Computed values

## amorphous phase of Ta₂O₅, one triplet O2 molecule, at one cell's bottleneck, in a ring of 6 Ta and 6 O atoms, centred 1.67 Å from the nearest atom of the undisturbed glass, closest contact O to O 2.32 Å, at the transition state
r2SCAN+rVV10 results
remark: a learned potential made the glass; bonds of the glass change; the search can miss sites where the gas takes an electron or reacts
Bader charge q_mol of the molecule: -0.16 e
fraction of the free-molecule spin retained on the molecule: 0.89
intramolecular bond length: 1.246 Å
Δr_max of the host atoms: 1.08 Å
E_strain (glass): 1.18 eV

## amorphous GeSe, one N2 molecule, at one cell's bottleneck, in a ring of 9 Ge and 6 Se atoms, centred 2.09 Å from the nearest atom of the undisturbed glass, closest contact N to Ge 2.50 Å, at the transition state
r2SCAN+rVV10 results
remark: a learned potential made the glass; a lower path may be missing; the top is approximate, as no saddle converged
Bader charge q_mol of the molecule: -0.22 e
intramolecular bond length: 1.126 Å
Δr_max of the host atoms: 0.73 Å
E_strain (glass): 0.96 eV

## amorphous SiOₓ with x = 1.5 (modelled as Si44O66), one triplet O2 molecule, at one cell's bottleneck, in a ring of 7 Si and 7 O atoms, centred 2.32 Å from the nearest atom of the undisturbed glass, closest contact O to O 2.50 Å, at the transition state
r2SCAN+rVV10 results
remark: the glass is a bond-switching model; the search can miss sites where the gas takes an electron or reacts
Bader charge q_mol of the molecule: -0.06 e
fraction of the free-molecule spin retained on the molecule: 0.97
intramolecular bond length: 1.225 Å
Δr_max of the host atoms: 0.33 Å
E_strain (glass): 0.30 eV

## amorphous phase of Ga₂O₃, one N2 molecule, at one cell's bottleneck, in a ring of 6 Ga and 6 O atoms, centred 1.78 Å from the nearest atom of the undisturbed glass, closest contact N to O 2.30 Å, at the transition state
r2SCAN+rVV10 results
remark: a learned potential made the glass; bonds of the glass change; for the intact gas, which may also react with the glass; one of the path's saddles is unconfirmed, so the barrier may be too low; a lower path may be missing
Bader charge q_mol of the molecule: -0.16 e
intramolecular bond length: 1.119 Å
Δr_max of the host atoms: 1.25 Å
E_strain (glass): 2.17 eV
residual E_strain (gas removed): 0.84 eV

## amorphous phase of GeO₂, one N2 molecule, at one cell's bottleneck, in a ring of 8 Ge and 8 O atoms, centred 2.1 Å from the nearest atom of the undisturbed glass, closest contact N to O 2.56 Å, at the transition state
r2SCAN+rVV10 results
remark: a learned potential made the glass; the top is approximate, as no saddle converged
Bader charge q_mol of the molecule: -0.01 e
intramolecular bond length: 1.111 Å
Δr_max of the host atoms: 0.54 Å
E_strain (glass): 0.37 eV

## amorphous As2Se3, one NO molecule, at one cell's lowest site, centred 2.8 Å from the nearest atom of the undisturbed glass, closest contact N to Se 2.75 Å, at rest
r2SCAN+rVV10 results
remark: a learned potential made the glass; the search can miss sites where the gas takes an electron or reacts
Bader charge q_mol of the molecule: -0.18 e
fraction of the free-molecule spin retained on the molecule: 0.90
intramolecular bond length: 1.175 Å
Δr_max of the host atoms: 0.68 Å
E_strain (glass): 0.08 eV

## x = 1.75 composition of a-SiOₓ modeled by Si₄₀O₇₀, one triplet O2 molecule, at one cell's bottleneck, in a ring of 7 Si and 6 O atoms, centred 2.16 Å from the nearest atom of the undisturbed glass, closest contact O to O 2.48 Å, at the transition state
r2SCAN+rVV10 results
remark: the glass is a bond-switching model; the search can miss sites where the gas takes an electron or reacts
Bader charge q_mol of the molecule: -0.05 e
fraction of the free-molecule spin retained on the molecule: 0.98
intramolecular bond length: 1.227 Å
Δr_max of the host atoms: 0.39 Å
E_strain (glass): 0.29 eV

## amorphous MgSiO3, one N2 molecule, at one cell's lowest site, centred 2.5 Å from the nearest atom of the undisturbed glass, closest contact N to Mg 2.44 Å, at rest
r2SCAN+rVV10 results
remark: a learned potential made the glass; bonds of the glass change
Bader charge q_mol of the molecule: -0.07 e
intramolecular bond length: 1.112 Å
Δr_max of the host atoms: 0.50 Å
E_strain (glass): 0.15 eV

## amorphous TiSi2O6, one CO molecule, at one cell's lowest site, centred 3.12 Å from the nearest atom of the undisturbed glass, closest contact C to Ti 2.44 Å, at rest
r2SCAN+rVV10 results
remark: a learned potential made the glass
Bader charge q_mol of the molecule: 0.01 e
intramolecular bond length: 1.134 Å
Δr_max of the host atoms: 0.15 Å
E_strain (glass): 0.07 eV

## organosilicate glass (SiCOH) with CH3/Si = 1 (Si₂₂C₂₂O₃₃H₆₆ model), one Cl2 molecule, energetically preferred site in one glass model, centered 1.9 Å from the nearest atom of the unperturbed network, closest approach Cl–H at 2.66 Å, guest at rest
r2SCAN+rVV10 results
remark: the glass is a bond-switching model; for the intact gas, which may also react with the glass
Bader charge q_mol of the molecule: -0.02 e
intramolecular bond length: 1.989 Å
Δr_max of the host atoms: 1.28 Å
E_strain (glass): 0.17 eV

## amorphous phase of Nb₂O₅, one triplet O2 molecule, most stable site in a single supercell, center 2.36 Å from the nearest unperturbed host atom, shortest guest–host distance d(O–O) = 2.69 Å, static
r2SCAN+rVV10 results
remark: a learned potential made the glass; the search can miss sites where the gas takes an electron or reacts
Bader charge q_mol of the molecule: -0.04 e
fraction of the free-molecule spin retained on the molecule: 0.97
intramolecular bond length: 1.223 Å
Δr_max of the host atoms: 0.27 Å
E_strain (glass): 0.09 eV

## amorphous phase of Y₂Si₂O₇, one triplet O2 molecule, at the saddle point for passage through one cell's bottleneck, whose centre lies 1.75 Å from the closest atom of the undistorted glass network, closest approach 2.23 Å between O and O
r2SCAN+rVV10 results
remark: a learned potential made the glass; bonds of the glass change; the search can miss sites where the gas takes an electron or reacts; what the saddle joins is unconfirmed; the barrier is only a lower bound for its path; the gas is partly an ion, which semilocal DFT favours; some of the gas's spin passes to the glass; one of the path's saddles is unconfirmed, so the barrier may be too low; a lower path may be missing
Bader charge q_mol of the molecule: -0.39 e
fraction of the free-molecule spin retained on the molecule: 0.79
intramolecular bond length: 1.265 Å
Δr_max of the host atoms: 0.87 Å
E_strain (glass): 1.53 eV